Computed values

crystal & case & theory & remark & highest stable charge [e] & lowest stable charge [e] \\
\hline
3C-silicon carbide & lanthanum at the silicon position & DD-RSH-CAM & a further charge may be stable; this method missed its lab check & 1 & -1 \\